DFT results

[r2SCAN] BaC2N2Se2 (space group C2/c, #15): average ε∞ = 3.354, orientationally averaged refractive index in the long-wavelength limit = 1.831
[HSE06] STeZn2 (space group P3m1, #156): atomic volume = 24.3 Å³ per atom
[PBEsol] AlNiRh2 (space group P4/mmm, #123): K0 = 232 GPa
[GW (G0W0@r2SCAN)] Al3As6In4P (space group R3m, #160): theoretical band-gap energy = 1.27 eV
[r2SCAN] Na2AuCoO4 (space group Cm), +1.5% biaxial strain in the (100) plane: maximum zone-centre vibrational frequency of the computational cell = 668.3 cm⁻¹, maximum local spin moment = 1.627 μB, E(ε) − E(0) = 1.989 meV atom⁻¹, mean in-plane normal stress in the tension-positive convention = 1.488 GPa
[r2SCAN] P4Ta (space group C2/c, #15): heat of formation = -0.38 eV atom⁻¹
[LC-ωPBE] HfO6Sn2 (space group P-31m, #162), uniaxial strain ε = +2.4% along [0001]: theoretical min. direct gap = 10.74 eV, E(ε) − E(0) = 3.699 meV atom⁻¹, applied uniaxial stress (σ > 0 for tension) = 4.216 GPa
[PET-MAD-S 1.6 (machine-learned potential)] NbTa2 (space group I4/mmm, #139): heat of formation = 0.00 eV atom⁻¹
[PBEsol] Ca5O6V (space group C2/m, #12), uniaxial strain ε = +2% along [010] (remark: not the ground state; without LO-TO splitting): top zone-centre optical mode = 471 cm⁻¹
[PBEsol] AgGe2IrMg4 (space group P-6m2, #187) (remark: without LO-TO splitting): top zone-centre optical mode = 329 cm⁻¹
[vdW-DF3-opt2] BaPdZn2Si (space group I4mm): atomic volume = 20.5 Å³ per atom
[rSCAN] Ag3PY (space group P4mm, #99), in the unit cell of YPt3P: N(E) within ~0.2 eV of EF = 0.339 states/eV per atom
[r2SCAN] GaInN4Y2 (space group R3m, #160), uniaxial strain ε = +1.2% along [11-20] (remark: doubtful): average ε∞ = 6.876, orientationally averaged refractive index in the long-wavelength limit = 2.622
[LDA] Cl4Po3Te (space group Cm, #8) (remark: doubtful: it relaxed to a cell whose proportions differ from the given one's by over 8%): K0 = 21 GPa
[optB88-vdW] AsScSeTe2 (space group R-3m, #166) (remark: doubtful: it includes the strain energy of another functional's geometry): heat of formation = -0.73 eV atom⁻¹
[HSE03+SOC] Ag3LaNi2 (space group P6/mmm, #191): atomic volume = 18.4 Å³ per atom